## ScNiNO (Pmmm)
vdW-DF2 results
density of states within about 0.4 eV of the Fermi level: 0.273 states/eV per atom
largest spin moment on one atom: 1.168 μB

## HfMoGa₆ (P4/mmm), neutral molybdenum-site vacancy, simulation box of 32 atoms
v2-sregTM results
remark: doubtful: the average over energy may be far from the value at the Fermi level itself, and can even change the other way
density of states within about 0.4 eV of the Fermi level: 0.300 states/eV per atom